Calculated properties

HfS2O6 (space group P-3m1) was studied in optPBE-vdW, where its direction-averaged hole mass m_h (harmonic mean) equals 1.846 m₀ and its median optical excitation energy equals 8.119 eV.